TaPt2Cu intermetallic in #59 was studied in r²SCAN, where its stiffness coefficient c44 equals 82.8 GPa, its stiffness coefficient c55 equals 72.1 GPa and its stiffness coefficient c66 equals 69.9 GPa.

La5Zn3 intermetallic in #123 was studied in r²SCAN, where its d ln μ/d ln V of the magnetic moment μ equals 1.26 and its modulus of hydrostatic compression equals 37.0 GPa.

Within r²SCAN, Zr3Al2 intermetallic in #136 is found to have a mean Bader charge on zirconium atoms of 0.83 e and a mean Bader charge on aluminum atoms of -1.25 e.

Sr2Mg4Ga3Al in P-4m2 was studied in r²SCAN, where its L* (CIELAB colour) equals 78, its colour parameter a* equals 2, its yellowness (b*) equals 1 and its chroma C* equals 3.

Within r²SCAN+U, Cs2CrIF6 in #139 is found to have a mean Cs Bader volume of 37.3 Å^3, a mean Cr Bader volume of 7.5 Å^3, a mean I Bader volume of 34.7 Å^3 and a mean F Bader volume of 15.9 Å^3.

Within r²SCAN, ZrTl in P4/mmm is found to have a L* (CIELAB colour) of 75, a colour parameter a* of 0.00, a yellowness (b*) of -2 and a chroma C* of 2.

Within r²SCAN, Zr8CN2 in #12 is found to have a real part of the dielectric function at 633 nm of 2.8 and an imaginary part of the dielectric function at 633 nm of 18.

BaCuSn4 intermetallic in #63 was studied in r²SCAN, where its mean Ba Bader volume equals 27.0 Å^3, its mean Cu Bader volume equals 16.6 Å^3 and its mean Sn Bader volume equals 29.4 Å^3.

Within r²SCAN, Ti2Fe2CoRhAl2 in #115 is found to have a magnetic moment of 0.0 Bohr magnetons per atom.

the cesium plutonium fluoride CsPuF5 in #15 was studied in r²SCAN, where its valence band effective density of states Nv at 300 K equals 1.4e+21 cm^-3, its E(VB) − E(VB−1) in the spin channel of the valence-band maximum equals 0.00 eV and its energy separation between the spin-up and spin-down valence-band maxima equals 2.55 eV.

Mn2CrTi3(PO4)6 in #146 was studied in HSE06, where its computed direct band gap equals 1.60 eV.

the francium americium oxide Fr2AmO3 in #36 was studied in r²SCAN, where its depth of the other spin channel's band edge below the valence band maximum equals 1.22 eV and its conduction band edge splitting ΔEc between spin channels equals 1.61 eV.

Within r²SCAN+rVV10 shifted to the HSE06 gap, Cs5S2F in C2/c is found to have an index of refraction at 589 nm along a principal axis tilted 19° from a of 1.93, a 589 nm refractive index for polarization 16° off the c-axis of 1.98 and a refractive index nb at 589 nm of 1.99.

Within r²SCAN, Ti6IrGa5 intermetallic in #71 is found to have a ρ × λ (worst axis) of 36.7 ×10⁻¹⁶ Ω m².

C9H14N4NiS4 in P-1 was studied in r²SCAN + SOC, where its valence-band spin-splitting energy equals 0.00 meV, its valence-band spin-splitting coefficient α equals 0.00 eV Å, its conduction-band spin splitting equals 0.00 meV and its conduction-band spin-splitting constant α equals 0.00 eV Å.

the yttrium zirconium oxide Y3ZrO6 in #148 was studied in r²SCAN, where its mean Bader charge on yttrium atoms equals 2.17 e, its mean Bader charge on zirconium atoms equals 2.25 e and its mean Bader charge on oxygen atoms equals -1.46 e.